{"compound": "amorphous ternary oxide containing gallium and zinc in a mole ratio of 1 to 2", "system": "Zn atom (bonded to 4 O; 3.07 Å from the defect) at an O vacancy holding one H (charge +1; as H on metal; the missing O was bonded to 4 Zn; nearest metals Zn at 1.7 Å, Zn at 2.0 Å, Zn at 2.2 Å, Zn at 2.7 Å and Zn at 3.2 Å)", "method": "LAK on r2SCAN geometries", "remark": "such values missed their lab check; a learned potential made the glass", "⁶⁷Zn NMR quadrupolar coupling parameter C_Q [MHz]": 34.8}
{"compound": "a-In–Ga–Zn–O with cation ratio In:Ga:Zn = 5:1:3", "system": "Zn atom (bonded to 4 O; 3.91 Å from the defect) at an O vacancy (charge +2; the missing O was bonded to 1 In and 3 Zn; nearest metals Zn at 2.2 Å, In at 2.2 Å, Zn at 2.3 Å, Zn at 2.3 Å and In at 2.8 Å)", "method": "LAK on r2SCAN geometries", "remark": "such values missed their lab check; a learned potential made the glass", "⁶⁷Zn NMR quadrupolar coupling parameter C_Q [MHz]": -21.6}
{"compound": "amorphous ternary oxide containing gallium and zinc in a mole ratio of 1 to 1", "system": "Zn atom (bonded to 4 O; 3.58 Å from the defect) at interstitial H (charge -1; as a hydroxyl; nearest metals Ga at 2.5 Å, Zn at 2.6 Å, Zn at 2.8 Å, Zn at 2.8 Å and Ga at 3.1 Å)", "method": "r²SCAN", "remark": "such values missed their lab check; a learned potential made the glass; metals trap two of the electrons; includes a lasting rearrangement of the glass", "⁶⁷Zn NMR quadrupolar coupling parameter C_Q [MHz]": 21.3, "electric-field-gradient (EFG) asymmetry η": 0.17}
{"compound": "amorphous ternary oxide containing indium and zinc in a mole ratio of 1 to 5", "system": "Zn atom (bonded to 4 O; 3.73 Å from the defect) at an O vacancy (charge 0; the missing O was bonded to 2 In and 2 Zn; nearest metals In at 1.2 Å, Zn at 2.0 Å, In at 2.5 Å, Zn at 2.7 Å and Zn at 3.6 Å)", "method": "LAK on r2SCAN geometries", "remark": "such values missed their lab check; a learned potential made the glass", "⁶⁷Zn NMR quadrupolar coupling parameter C_Q [MHz]": 15.3}
{"compound": "amorphous Ga-Zn oxide (Ga:Zn = 2:1)", "system": "Zn atom (bonded to 4 O; 3.58 Å from the defect) at an O vacancy holding one H (charge +1; as H on metal; the missing O was bonded to 3 Ga; nearest metals Ga at 1.8 Å, Ga at 1.9 Å, Ga at 2.9 Å, Ga at 3.5 Å and Zn at 3.5 Å)", "method": "LAK on r2SCAN geometries", "remark": "such values missed their lab check; a learned potential made the glass", "⁶⁷Zn NMR quadrupolar coupling parameter C_Q [MHz]": -24.0}
{"compound": "amorphous ternary oxide containing indium and zinc in a mole ratio of 5 to 1", "system": "Zn atom (bonded to 4 O; 3.46 Å from the defect) at interstitial H (charge -1; as H on metal; nearest metals In at 1.8 Å, In at 1.9 Å, Zn at 2.2 Å, Zn at 3.5 Å and In at 3.5 Å)", "method": "r²SCAN", "remark": "such values missed their lab check; a learned potential made the glass; usually not the lowest form at this charge", "⁶⁷Zn NMR quadrupolar coupling parameter C_Q [MHz]": -16.8, "electric-field-gradient (EFG) asymmetry η": 0.76}
{"compound": "amorphous ternary oxide containing gallium and zinc in a mole ratio of 1 to 5", "system": "Zn atom (bonded to 4 O; 3.96 Å from the defect) (the lower in coupling of 2 such) at an O vacancy (charge +2; the missing O was bonded to 1 Ga and 3 Zn; nearest metals Zn at 2.3 Å, Zn at 2.4 Å, Zn at 2.5 Å, Ga at 3.1 Å and Zn at 3.4 Å)", "method": "HSE06 on r2SCAN geometries", "remark": "such values missed their lab check; a learned potential made the glass; includes a lasting rearrangement of the glass", "⁶⁷Zn NMR quadrupolar coupling parameter C_Q [MHz]": 18.7}
{"compound": "a-In–Ga–Zn–O with cation ratio In:Ga:Zn = 1:1:4", "system": "Zn atom (bonded to 5 O; 3.78 Å from the defect) at an O vacancy holding one H (charge -1; as H on metal; the missing O was bonded to 1 Ga and 2 Zn; nearest metals Ga at 1.6 Å, Zn at 1.7 Å, Zn at 2.3 Å, Zn at 3.1 Å and Zn at 3.2 Å)", "method": "r²SCAN", "remark": "such values missed their lab check; a learned potential made the glass; metals trap two of the electrons, and in HSE06 such forms are almost never as stable as charge +1", "⁶⁷Zn NMR quadrupolar coupling parameter C_Q [MHz]": -15.3, "electric-field-gradient (EFG) asymmetry η": 0.38}
{"compound": "amorphous ternary oxide containing indium and zinc in a mole ratio of 1 to 3", "system": "Zn atom (bonded to 4 O at 1.97 to 2.14 Å), no defects, quench #6", "method": "r2SCAN with semicore states", "remark": "such values missed their lab check; a learned potential made the glass", "⁶⁷Zn NMR quadrupolar coupling parameter C_Q [MHz]": 19.0}
{"compound": "a-In–Ga–Zn–O with cation ratio In:Ga:Zn = 1:2:1", "system": "Zn atom (bonded to 4 O; 2.53 Å from the defect) at interstitial H (charge -1; as a hydroxyl; nearest metals Zn at 2.5 Å, Zn at 2.5 Å, Ga at 2.6 Å, Ga at 2.6 Å and Ga at 2.9 Å)", "method": "HSE06 on r2SCAN geometries", "remark": "such values missed their lab check; a learned potential made the glass; metals trap two of the electrons, and in HSE06 such forms are almost never as stable as charge +1; includes a lasting rearrangement of the glass; the sign means little, as η is near 1", "⁶⁷Zn NMR quadrupolar coupling parameter C_Q [MHz]": -20.3}
{"compound": "a-In–Ga–Zn–O with cation ratio In:Ga:Zn = 1:1:2", "system": "Zn atom (bonded to 4 O; to 5 O without the defect; 2.56 Å from the defect) at an O vacancy holding two H (charge 0; as two H on metals; the missing O was bonded to 2 In and 2 Zn; nearest metals Zn at 1.8 Å, In at 2.2 Å, In at 2.4 Å, Zn at 2.6 Å and Ga at 3.3 Å)", "method": "HSE06 on r2SCAN geometries", "remark": "such values missed their lab check; a learned potential made the glass", "⁶⁷Zn NMR quadrupolar coupling parameter C_Q [MHz]": 20.2}
{"compound": "amorphous ternary oxide containing indium and zinc in a mole ratio of 2 to 1", "system": "Zn atom (bonded to 4 O; 3.92 Å from the defect) at interstitial H (charge -1; as a hydroxyl; nearest metals Zn at 2.3 Å, Zn at 2.4 Å, Zn at 2.7 Å, In at 2.7 Å and In at 3.0 Å)", "method": "HSE06 on r2SCAN geometries", "remark": "such values missed their lab check; a learned potential made the glass; it may ionize in a larger cell; metals trap two of the electrons, and in HSE06 such forms are almost never as stable as charge +1", "⁶⁷Zn NMR quadrupolar coupling parameter C_Q [MHz]": -16.4}
{"compound": "amorphous ternary oxide containing indium and zinc in a mole ratio of 1 to 2", "system": "Zn atom (bonded to 4 O; 3.55 Å from the defect) at an O vacancy holding one H (charge -1; as H on metal; the missing O was bonded to 2 In and 2 Zn; nearest metals In at 1.9 Å, Zn at 2.1 Å, Zn at 2.1 Å, In at 2.2 Å and Zn at 3.5 Å)", "method": "HSE06 on r2SCAN geometries", "remark": "such values missed their lab check; a learned potential made the glass; it may ionize in a larger cell; metals trap two of the electrons, and in HSE06 such forms are almost never as stable as charge +1", "⁶⁷Zn NMR quadrupolar coupling parameter C_Q [MHz]": 21.5}
{"compound": "a-In–Ga–Zn–O with cation ratio In:Ga:Zn = 1:3:6", "system": "Zn atom (bonded to 4 O at 1.94 to 2.08 Å), no defects, quench #7", "method": "r2SCAN with semicore states", "remark": "such values missed their lab check; a learned potential made the glass", "⁶⁷Zn NMR quadrupolar coupling parameter C_Q [MHz]": 19.7}
{"compound": "amorphous In-Ga-Zn oxide (In:Ga:Zn = 3:2:1)", "system": "Zn atom (bonded to 4 O at 1.97 to 2.04 Å), defect-free, quenched sample 8", "method": "r2SCAN with semicore states", "remark": "such values missed their lab check; a learned potential made the glass", "⁶⁷Zn NMR quadrupolar coupling parameter C_Q [MHz]": -20.6}
{"compound": "a-In–Ga–Zn–O with cation ratio In:Ga:Zn = 1:3:2", "system": "Zn atom (neighbours O at 1.97, 1.98 and 1.99 Å; H at 1.68 Å; nearest metal Ga at 2.89 Å; 1.68 Å from the defect) at interstitial H (charge -1; as H on metal; nearest metals Zn at 1.7 Å, Zn at 1.7 Å, Ga at 2.6 Å, Ga at 3.0 Å and Zn at 3.6 Å)", "method": "LAK on r2SCAN geometries", "remark": "such values missed their lab check; a learned potential made the glass; usually not the lowest form at this charge", "⁶⁷Zn NMR quadrupolar coupling parameter C_Q [MHz]": 20.7, "electric-field-gradient (EFG) asymmetry η": 0.47}
{"compound": "amorphous ternary oxide containing indium and zinc in a mole ratio of 1 to 1", "system": "Zn atom (bonded to 4 O; 3.39 Å from the defect) at an O vacancy holding one H (charge +1; as H on metal; the missing O was bonded to 1 In and 2 Zn; nearest metals Zn at 1.8 Å, In at 2.1 Å, Zn at 2.4 Å, Zn at 3.4 Å and Zn at 3.5 Å)", "method": "HSE06 on r2SCAN geometries", "remark": "such values missed their lab check; a learned potential made the glass; the structure isn't a minimum in HSE06", "⁶⁷Zn NMR quadrupolar coupling parameter C_Q [MHz]": -30.4}
{"compound": "amorphous ternary oxide containing gallium and zinc in a mole ratio of 5 to 1", "system": "Zn atom (bonded to 5 O; 2.60 Å from the defect) at interstitial H (charge -1; as a hydroxyl; nearest metals Ga at 2.4 Å, Ga at 2.5 Å, Ga at 2.5 Å, Ga at 2.6 Å and Zn at 2.6 Å)", "method": "LAK on r2SCAN geometries", "remark": "such values missed their lab check; a learned potential made the glass; metals trap two of the electrons; includes a lasting rearrangement of the glass", "⁶⁷Zn NMR quadrupolar coupling parameter C_Q [MHz]": 19.0}
{"compound": "a-In–Ga–Zn–O with cation ratio In:Ga:Zn = 3:1:1", "system": "Zn atom (bonded to 4 O; 3.61 Å from the defect) (the higher in coupling of 2 such) at an O vacancy holding two H (charge +2; as one H on metal and a hydroxyl; the missing O was bonded to 3 In and 1 Zn; nearest metals In at 2.1 Å, In at 2.2 Å, Zn at 2.7 Å, In at 2.7 Å and Zn at 2.9 Å)", "method": "LAK on r2SCAN geometries", "remark": "such values missed their lab check; a learned potential made the glass", "⁶⁷Zn NMR quadrupolar coupling parameter C_Q [MHz]": 14.4}
{"compound": "amorphous InGaZnO4 quenched at 3 K/ps", "system": "Zn atom (bonded to 4 O at 1.87 to 2.06 Å), no defects, quench #6", "method": "LAK on r2SCAN geometries", "remark": "such values missed their lab check; a learned potential made the glass", "⁶⁷Zn NMR quadrupolar coupling parameter C_Q [MHz]": 20.8}
{"compound": "a-In–Ga–Zn–O with cation ratio In:Ga:Zn = 3:1:2", "system": "Zn atom (bonded to 4 O; 2.99 Å from the defect) at interstitial H (charge -1; as a hydroxyl; nearest metals Zn at 2.6 Å, In at 2.8 Å, Ga at 2.8 Å, In at 2.8 Å and Zn at 2.9 Å)", "method": "r²SCAN", "remark": "such values missed their lab check; a learned potential made the glass; it may ionize in a larger cell; metals trap two of the electrons, and in HSE06 such forms are almost never as stable as charge +1", "⁶⁷Zn NMR quadrupolar coupling parameter C_Q [MHz]": 34.2, "electric-field-gradient (EFG) asymmetry η": 0.71}
{"compound": "amorphous In-Ga-Zn oxide (In:Ga:Zn = 2:1:1)", "system": "Zn atom (bonded to 4 O; 3.10 Å from the defect) at an O vacancy with one H 2.2 Å away (charge -1; as H on metal; the missing O was bonded to 1 In and 2 Ga; the metals nearest to the vacant site are Ga at 1.0 Å, Ga at 1.8 Å, In at 2.7 Å, In at 3.0 Å and Zn at 3.4 Å)", "method": "HSE06 on r2SCAN geometries", "remark": "such values missed their lab check; a learned potential made the glass; metals trap two of the electrons, and in HSE06 such forms are almost never as stable as charge +1", "⁶⁷Zn NMR quadrupolar coupling parameter C_Q [MHz]": 37.6}
{"compound": "a-In–Ga–Zn–O with cation ratio In:Ga:Zn = 4:1:1", "system": "Zn atom (bonded to 4 O; 3.07 Å from the defect) at interstitial H (charge +1; as a hydroxyl; nearest metals Ga at 2.7 Å, Ga at 2.7 Å, In at 2.8 Å, In at 2.8 Å and In at 3.0 Å)", "method": "r²SCAN", "remark": "such values missed their lab check; a learned potential made the glass", "⁶⁷Zn NMR quadrupolar coupling parameter C_Q [MHz]": 24.0, "electric-field-gradient (EFG) asymmetry η": 0.76}